DFT results

IrNi3Ge2Si2 (Pm)
functional: LDA
near-Fermi-level density of states (DOS, window half-width ≈ 0.2 eV): 0.278 states/eV per atom

Mo2STe3 (P-6m2), ordered P3m1 structure with 12% unlike-atom pairs
functional: rev-vdW-DF2
density: 7.150 g/cm^3
average distance from each atom to its closest neighbor: 2.658 Å
lattice constant a: 3.444 Å
unit cell dimension c: 27.43 Å